First-principles data

PtSiY [Pnma, No. 62], substitutional Zr impurity at the Y site (ZrY), 1 out of 8 | HISS+SOC | density of states within about 0.4 eV of the Fermi level 0.285 states/eV per atom
MoNi₂Pt [Pnma, No. 62], substitutional Al impurity at the Pt site (AlPt), 1 out of 8 | vdW-DF2 | density of states within about 0.4 eV of the Fermi level 0.822 states/eV per atom
Pt₄Sr₃Zn₄ [I4̄2m, No. 121], neutral Pt interstitial (Ptᵢ), 33-atom simulation cell | DFT-PBEsol | density of states within about 0.4 eV of the Fermi level 0.342 states/eV per atom
Al₃Nb₄ [Cmmm, No. 65], substitutional Sn impurity at the Al site (SnAl), 1 out of 12 | DFT (r2SCAN) | density of states within about 0.4 eV of the Fermi level 0.765 states/eV per atom
Ti7Co6 [R-3m] | hybrid DFT (HSE06) | density of states within about 0.4 eV of the Fermi level 0.709 states/eV per atom
As₂CaLaPd₅ [P4/mmm, No. 123], neutral Pd-site vacancy (VPd) (12-fold site), 36-atom simulation cell | r2SCAN+D3(BJ) | density of states within about 0.4 eV of the Fermi level 0.337 states/eV per atom
Sn3Ge2Se10 [P-3m1], In substituting for Sn (site 2 of 2), 1 in 9 | HSEsol | density of states within about 0.4 eV of the Fermi level 0.277 states/eV per atom
hexagonal B₂Mg, substitutional Nb impurity at the Mg site (NbMg), 25% Nb doping | hybrid DFT (HSE06) | density of states within about 0.4 eV of the Fermi level 0.204 states/eV per atom
Mg2CoSn [P63/mmc] | r2SCAN+SOC | density of states within about 0.4 eV of the Fermi level 0.628 states/eV per atom
AuCa₂Mg [P4/mmm, No. 123], neutral Ca-site vacancy (VCa), 32-atom simulation cell | DFT (r2SCAN) | density of states within about 0.4 eV of the Fermi level 0.670 states/eV per atom
rock-salt CdO | MS-B86bl (remark: doubtful: the average over energy may be far from the value at the Fermi level itself, and can even change the other way) | density of states within about 0.4 eV of the Fermi level 0.273 states/eV per atom
BaSbAs2 [C2/m], Pb substituting for Sb, 1 in 8 | DFT (LDA) | density of states within about 0.4 eV of the Fermi level 0.173 states/eV per atom
Pb₃Y [Pm3̄m, No. 221] | DFT (r2SCAN) | density of states within about 0.4 eV of the Fermi level 0.525 states/eV per atom | shear modulus (Hill average) 11.46 GPa | Young's modulus (Hill average) 32.14 GPa | elastic constant C11 60.13 GPa | elastic constant C12 52.08 GPa | elastic constant C44 22.32 GPa
Co₈RhS₈ [I4/mmm, No. 139] | HISS (remark: doubtful: the cell isn't fully relaxed) | density of states within about 0.4 eV of the Fermi level 0.275 states/eV per atom
BMg₂ [P3̄m1, No. 164] | optB88-vdW | density of states within about 0.4 eV of the Fermi level 0.304 states/eV per atom
Sr2Ni3Pd3Sn [P1] | SG4 | density of states within about 0.4 eV of the Fermi level 0.776 states/eV per atom | energy of mixing from Sr2Pd6Sn and Sr2Ni6Sn in the C2/m structure 10.23 meV/atom
Hf₄N₃Si [P6₃/mmc, No. 194], neutral interstitial C atom (Cᵢ), 48-atom simulation cell | hybrid DFT (HSE06) | density of states within about 0.4 eV of the Fermi level 0.256 states/eV per atom
BaIn₆Zn [P4/mmm, No. 123] | DFT (r2SCAN) | density of states within about 0.4 eV of the Fermi level 0.290 states/eV per atom
Nb₁₄PtSn [Cmmm, No. 65], neutral Sn-on-Nb antisite defect (SnNb) (site 5 of 6), 32-atom simulation cell | r2SCAN+SOC | density of states within about 0.4 eV of the Fermi level 0.881 states/eV per atom
As₅Ca₈P [I4̄, No. 82], neutral Ca-site vacancy (VCa) (site 2 of 2), 28-atom simulation cell | DFT-PBEsol | density of states within about 0.4 eV of the Fermi level 0.265 states/eV per atom
cubic perovskite SrFeO3 [Pm-3m] | hybrid DFT (HSE06) (remark: doubtful) | density of states within about 0.4 eV of the Fermi level 0.072 states/eV per atom | spin polarisation near the Fermi level 99.51 %
Sc4BiTe2Se [P2/m], neutral B interstitial, 32-atom cell | DFT-PBEsol | density of states within about 0.4 eV of the Fermi level 0.553 states/eV per atom
Pd₄Pt₆Si₅ [C2, No. 5], substitutional Ir impurity at the Pt site (IrPt) (site 5 of 6), 1 out of 12 | hybrid DFT (HSE06) | density of states within about 0.4 eV of the Fermi level 0.294 states/eV per atom
CuGa₃Pd₄Sr₂ [P4̄m2, No. 115], substitutional Zn impurity at the Pd site (ZnPd) (site 1 of 3), 12.5% Zn doping | DFT (r2SCAN) | density of states within about 0.4 eV of the Fermi level 0.433 states/eV per atom
Sc2Mn3Al [R-3m], neutral Al vacancy, 24-atom cell | hybrid DFT (HSE06) | density of states within about 0.4 eV of the Fermi level 0.538 states/eV per atom
Heusler AlCu₂Ti, substitutional Fe impurity at the Ti site (FeTi), 1 out of 8 | HSEsol | density of states within about 0.4 eV of the Fermi level 0.289 states/eV per atom | spin polarisation near the Fermi level 3.31 % | net spin moment of the cell 4.98 μB | largest spin moment on one atom 3.344 μB
Zr4Co7Ge6 [Im-3m] | AM05 | density of states within about 0.4 eV of the Fermi level 0.559 states/eV per atom
Ta4Nb2VC7 [R3m] | MS0 | density of states within about 0.4 eV of the Fermi level 0.358 states/eV per atom
AuBaSn [Cmcm, No. 63] | vdW-DF2 | density of states within about 0.4 eV of the Fermi level 0.799 states/eV per atom
CaCrLa₂O₆ [R3̄, No. 148] | DFT-PBEsol | density of states within about 0.4 eV of the Fermi level 0.368 states/eV per atom | spin polarisation near the Fermi level 100 % | largest spin moment on one atom 1.693 μB
CoNi3B2 [Fmm2], Fe substituting for Co, 25% Fe | DFT-PBEsol | density of states within about 0.4 eV of the Fermi level 0.777 states/eV per atom | spin polarisation near the Fermi level -14.28 % | largest spin moment on one atom 1.672 μB
Nb₃S₈W [R3̄m, No. 166] | r2SCAN+D3(BJ) | density of states within about 0.4 eV of the Fermi level 0.497 states/eV per atom | energy of mixing from NbS2 and WS2 in the R-3m structure 6.933 meV/atom